Calculated properties

According to r2SCAN ΔSCF on r2SCAN+rVV10 geometries, a C atom (bonded to 3 F and C) of intact adsorbed CF3COOH on hydroxylated monoclinic HfO2(-111), with 2.3 terminal OH and 2.3 bridging OH per nm² (coverage 0.76 per nm²) (remark: its lab check passed, but had no case like this; at best metastable, as a reacted form is lower; a bond of the surface opens) has a C 1s BE (vs. E$_{vac}$ of the adsorbate-free surface, one-point calibration to experiment) of 296.84 eV.
At the PBEsol ΔSCF on r2SCAN geometries level, an added O atom (bonded to 5 W at 1.96 to 2.32 Å; 3.5 Å into the electrode from the electrode's outer plane) at interstitial O (3.5 Å into the electrode from the electrode's outer plane) in a stack of monoclinic HfO2(010) between W(110) electrodes with 5.6 more O per nm² (remark: atoms' shifts narrowly missed their lab check; one small model of the interface; the shift's zero is unsure by a few tenths of an eV; includes this model's interface dipole) shows an O 1s core-level binding-energy shift ΔE$_B$ from the mean peak position 3 to 5.5 Å from the metal in monoclinic HfO$_2$(010) with the defect absent of 1.35 eV, an initial-state term of ΔE$_B$(O 1s) relative to the mean E$_B$ at 3–5.5 Å from the metal in defect-free monoclinic HfO$_2$(010) of 2.28 eV and a screening part of the O 1s XPS chemical shift, measured from the mean line position 3–5.5 Å away from the metal in (010)-oriented monoclinic HfO$_2$ with the defect absent of -0.93 eV.
At the HSE06 on r2SCAN geometries level, Al2O3 (R-3c) (corundum-type structure, in shear on (0001) along [2-1-10], other stresses relaxed) (remark: on a coarse k-mesh that may miss the band edges) shows a band gap at the r2SCAN maximum stress of 7.23 eV.
At the PBEsol ΔSCF on r2SCAN+rVV10 geometries level, a surface O atom (bonded to Si, and to C of the adsorbate; 2.1 Å below the adsorbate-free surface's top heavy atom) beside reacted acetone (inserted into a surface Si-O bond) on amorphous SiO2 with 4.1 OH per nm² (coverage 0.69 per nm²) (remark: its lab check passed, but had no case like this; one small patch, and a learned potential made the glass; the surface is metastable, as it has a lower form; other products may be lower) shows an O 1s BE (vs. E$_{vac}$ of the adsorbate-free surface, one-point calibration to experiment) of 538.13 eV and an O 1s relative binding energy (substrate line set to zero) of -0.03 eV.
According to ωB97M-V//ωB97X-D3(BJ), the gas-phase dissociation PdF4⁺ (in loosely held pieces) → PdF3⁺ + F (remark: not checked against measurements; a ground state's spin is unsure) has a dissociation energy D_0 of 0.90 eV.
According to DFT (r2SCAN), a freestanding (100) thin film (t = 0.63 nm) of Mo (molybdenum) (Im$\bar{3}$m) (4 layers of atoms, upper face decorated with ordered fluorine adatoms (10.1 nm⁻²), J ∥ [011], T = 300 K) (remark: not checked against measurements) has a G$_{ball}$/W of 6.25 G₀/nm, a specific ballistic conductance G$_b$/A of 0.767 ×10¹⁵ S/m², a ballistic G/A as a fraction of the bulk value of 0.667 and a ratio of electrical conductivity to that of the bulk for a common constant relaxation time of 0.398.
At the r2SCAN+rVV10 level, the reaction Si-CH3 + H2O → Si-OH + CH4 of one molecule with one Si-CH3 bond in organosilicate glass (SiCOH) with one methyl group to three Si (modelled as Si30C10O55H30) (at one 1.83 Å bond picked as typical, with the attacked Si bonded to O at 1.61, O at 1.63, O at 1.65 and C at 1.83 Å, and the leaving C to 3 H and 1 Si at angles of 110°, 111° and 112° to the bond, at the transition state) (remark: the glass is a bond-switching model) shows a net Bader charge of the silicon atom under attack of 3.20 e, a Bader charge q(C) of the leaving atom of -0.68 e, an atoms-in-molecules (AIM) net charge of the molecule's oxygen of -1.34 e and a transferred-H Bader charge of 0.43 e.
According to optB88-vdW//rev-vdW-DF2, SiH2N(C(CH3)(NCH3))(CH3) adsorbed on Ru/Si-terminated CsCl-type RuSi(110) (remark: the same calculation in rev-vdW-DF2 missed its lab check) has a formation energy with CH$_4$(g), NH$_3$(g), SiH$_4$(g) and H$_2$(g) as reference species of 1.92 eV.
According to rev-vdW-DF2, the reaction CNC(CH3)NC* + O* → CNC(CH2)NC* + OH* on Ru(0001) has a C–H distance in the transition state, breaking bond of 1.51 angstrom, a forming H-O bond distance at the TS of 1.17 angstrom, an absolute value of the transition-state imaginary frequency, frozen slab of 1219 cm⁻¹, a net Bader charge on the adsorbate in the activated complex of -1.77 e and a ZPVE correction to the forward barrier height of -0.14 eV.
At the RPBE level, interstitial N at the coincidence interface of tetragonal MoSi2(110) with Ru(0001) (one solute atom per 1.24 nm², matched at 7:19 surface cells, rotated by 4.2°, Ru strained by 1.6% and 1.3%) (remark: the same calculation in r2SCAN missed its lab check; an idealized interface, with no sites tried inside the Ru; the conductor would break within itself first) shows a Rice-Wang change in work of separation per solute atom, solute on the MoSi$_2$ fracture surface (negative if embrittling) of -1.95 eV.
According to optB88-vdW//rev-vdW-DF2, the reaction CH2CCCHCHCHCO* → CH2CCCHCHCH* + CO* on Rh(211) (remark: not checked against measurements) has an energy change of the surface reaction, each species adsorbed on its own of -0.71 eV.
According to optB88-vdW//rev-vdW-DF2, a (210)-oriented surface of TiSi (titanium monosilicide) (Pnma) (outer planes as cut: Si2/Ti2/Ti2/Si2 at depths of 0.0/0.1/0.6/0.8 Å, axes: 6.5 × 3.6 × 5.0 Å) (remark: not checked against measurements) has a surface energy γ of 1.63 J/m^2.
At the ωB97M-V/SMD//B3LYP-D4 level, Si–C bond cleavage by aqueous F⁻ in the low-k organosilicate cluster model SiF$_3$-CH$_3$ (extra explicit waters: 3, etchant: 1 M, mechanism: associative) (remark: this method missed its lab check; the change with temperature is unreliable) shows a free energy of activation ΔG$_{act}$ (80 °C, max. rise from reactants or any prior minimum, even off-path) of 134.3 kJ/mol and a lg(k/s⁻¹) per bond from Eyring theory at 80 °C and c(etchant) = 1 mol/L of -7.0.
According to binary-encounter-Bethe (BEB) theory on Hartree-Fock orbitals with an ωB97M-V threshold, gaseous SeS (name: selenium monosulfide) (remark: not checked against measurements) has a σ$_{max}$ (total electron-impact ionization) of 7.84 Å² and an electron energy at the ionization cross section maximum of 58 eV.
At the optB88-vdW//rev-vdW-DF2 level, the reaction CH3C(O)CHO* → CH3C(CH)O* + O* on Cu(111) (remark: not checked against measurements) shows an energy change of the surface reaction, each species adsorbed on its own of 0.33 eV.
At the transition-state theory on rev-vdW-DF2//r2SCAN+rVV10 level, the etch step *Al + *OH + HF(g) → *Al-F + H2O(g) (HF turning OH into H2O) on AlN(0001) with three OH and one H$_2$O per four top-layer Al atoms, one on each (surface unit cell of 1.00 nm²) (remark: not checked against measurements; the polar slab has an unscreened field; the surface is metastable, as it has a lower form) shows a log10 of the rate per vacant site in s⁻¹ for barrier crossing from the gas phase, 1 Torr and 250 °C of 3.5 and a log10 of the rate per vacant site in s⁻¹ for barrier crossing from the gas phase, 1 Torr and 600 °C of 2.7.